Computed values

## H-covered AlN(0001), reaction GaCl(g) → GaCl* (adsorption of a growth species), H on three top atoms in four, 1.00 nm² cell
rev-vdW-DF2//r2SCAN+rVV10 results
remark: not checked against measurements; includes a rearrangement of the surface; other bonds change too
adsorbate binding energy Eb (negative if bound): -2.38 eV

## atomic N on the Ru(0001) surface, 1.7 N atoms/nm², most stable site
RPBE on rescaled rev-vdW-DF2 geometries results
remark: the same calculation in rev-vdW-DF2 missed its lab check on pure metals
adsorption energy for NH3(g) + * → N* + 3/2 H2(g) (negative if exothermic): 0.00 eV

## one H2 molecule on free-standing pristine monolayer h-BN
HSE06-D3(BJ) on r2SCAN+rVV10 geometries results
remark: r2SCAN+rVV10 missed its lab check on the few such cases measured
physisorption energy E_phys (negative if exothermic): -0.056 eV

## AlMe2Cl adsorbed on bare α-quartz SiO2(0001), closed by siloxane bridges, coverage 0.70 per nm², intact
ωB97M-V//r2SCAN+rVV10 results
remark: not checked against measurements
E_ads (vs. ½ [AlMe2Cl]2): 0.04 eV

## AlMe2Cl adsorbed on amorphous HfO2 with 6.7 F per nm², 0.84 intact molecules per nm²
ωB97M-V//r2SCAN+rVV10 results
remark: not checked against measurements; one small patch, and a learned potential made the glass; the surface is metastable, as it has a lower form
E_ads (vs. ½ [AlMe2Cl]2): -1.40 eV

## surface-bound Si atom on a slab of RhAl(110) with Al and Rh in the top layer, most favorable site, 1.3 Si atoms nm⁻²
rev-vdW-DF2 results
remark: this method missed its lab check on pure metals
adsorption energy (Si taken from solid Si, negative if exothermic): -0.08 eV

## AlMe3 adsorbed on bare C54-TiSi2(001), 0.64 intact molecules per nm²
rev-vdW-DF2 results
remark: not checked against measurements; the thin slab distorts; the surface is metastable, as it has a lower form; a bond of the surface opens
adsorption energy referenced to half a gas-phase Al2Me6 dimer: -1.27 eV

## AlMe3 on the 2×1-reconstructed Si(100) surface, F-terminated with one F on each dimer atom, 0.85 intact molecules per nm²
rev-vdW-DF2//r2SCAN+rVV10 results
remark: not checked against measurements; at best metastable, as a reacted form is lower in r2SCAN+rVV10
adsorption energy referenced to half a gas-phase Al2Me6 dimer: -0.03 eV

## AlMe2Cl adsorbed on bare hexagonal La2O3(0001), coverage 0.83 per nm², intact
r2SCAN+rVV10 results
remark: not checked against measurements
E_ads (vs. ½ [AlMe2Cl]2): -2.15 eV

## one N2 molecule on free-standing graphene with a divacancy whose 4 rim atoms are replaced by O
RPBE-D3(0) on r2SCAN+rVV10 geometries results
remark: r2SCAN+rVV10 missed its lab check on the few such cases measured
physisorption energy E_phys (negative if exothermic): -0.123 eV

## isolated Ne atom on free-standing pristine single-layer 1H-WSe2
RPBE-D3(0) on r2SCAN+rVV10 geometries results
remark: r2SCAN+rVV10 missed its lab check on the few such cases measured
physisorption energy E_phys (negative if exothermic): -0.060 eV
energy at the in-pore minimum relative to the free gas: 7.73 eV

## atomic H on the Al/Ni-terminated NiAl(110) surface, 1.4 H atoms/nm², most stable site
BEEF-vdW on rescaled rev-vdW-DF2 geometries results
remark: the same calculation in rev-vdW-DF2 missed its lab check on pure metals
ΔE_ads for ½ H2(g) + * → H* (negative if exothermic): -0.16 eV

## AlMe2Cl adsorbed on bare tetragonal SrTiO3(001), SrO-ended, 0.83 intact molecules per nm²
HSE06-D3//r2SCAN+rVV10 results
remark: not checked against measurements; the real surface's reconstruction is left out
E_ads (vs. ½ [AlMe2Cl]2): -3.22 eV

## one Ar atom on free-standing monolayer h-BN with a six-atom hole (one ring) whose 6 rim atoms each carry one H
rev-vdW-DF2 on r2SCAN+rVV10 geometries results
remark: r2SCAN+rVV10 missed its lab check on the few such cases measured
physisorption energy E_phys (negative if exothermic): -0.096 eV

## atomic O on the Al-terminated Al3Ti(110) surface, 1.4 O atoms/nm², most stable site
RPBE on rescaled rev-vdW-DF2 geometries results
remark: the same calculation in rev-vdW-DF2 missed its lab check on pure metals
reaction energy for H2O(g) → O(ads) + H2(g) (negative if exothermic): -1.54 eV

## AlCl3 on the bare p(2×2)-reconstructed Ge(100) surface with buckled dimers, 0.78 intact molecules per nm²
ωB97M-V//r2SCAN+rVV10 results
remark: the same calculation in r2SCAN+rVV10 missed its lab check
E_ads (vs. ½ Al2Cl6): -1.19 eV

## one Xe atom on free-standing monolayer h-BN with a four-atom hole (one N and its three neighbours) whose 6 rim atoms are replaced by O
HSE06-D3(BJ) on r2SCAN+rVV10 geometries results
remark: r2SCAN+rVV10 missed its lab check on the few such cases measured
physisorption energy E_phys (negative if exothermic): -0.203 eV

## bare InP(001)(2×4) mixed-dimer surface, reaction GaCH3(g) → GaCH3* (adsorption of a growth species), slab model with a 2.77 nm² lateral cell
r2SCAN+rVV10 results
remark: not checked against measurements; a bond of the slab itself opens
adsorbate binding energy Eb (negative if bound): -1.92 eV

## surface-bound C atom on a slab of CoAl(110) with Al and Co in the top layer, most favorable site, 1.5 C atoms nm⁻²
BEEF-vdW on rescaled rev-vdW-DF2 geometries results
remark: the same calculation in rev-vdW-DF2 missed its lab check on pure metals
C adatom binding energy (gas reference: CH4 − 2 H2, exothermic negative): 1.82 eV

## clean GaN(0001)-2×2 with Ga adatoms, reaction GaCl(g) → GaCl* (adsorption of a growth species), 1.05 nm² cell
RPBE//r2SCAN+rVV10 results
remark: not checked against measurements
adsorbate binding energy Eb (negative if bound): -1.07 eV

## AlCl3 on clean GaSb(110), 0.63 intact molecules per nm²
HSE06-D3//r2SCAN+rVV10 results
remark: the same calculation in r2SCAN+rVV10 missed its lab check
E_ads (vs. ½ Al2Cl6): -1.39 eV

## BH3 adsorbed on the bare (111) facet of Ir, 0.98 intact molecules per nm²
rev-vdW-DF2 results
remark: the same calculation in r2SCAN+rVV10 missed its lab check; at best metastable, as a reacted form is lower in r2SCAN+rVV10
E_ads (vs. ½ B2H6): -1.60 eV

## trimethylaluminium on clean Ta(110), 0.81 intact molecules per nm²
vdW-DF2 results
remark: the same calculation in r2SCAN+rVV10 missed its lab check; at best metastable, as a reacted form is lower in r2SCAN+rVV10
adsorption energy referenced to half a gas-phase Al2Me6 dimer: -0.57 eV

## BH3 adsorbed on single-layer MoS2 without a substrate, 0.72 intact molecules per nm²
ωB97M-V//r2SCAN+rVV10 results
remark: not checked against measurements
E_ads (vs. ½ B2H6): 0.31 eV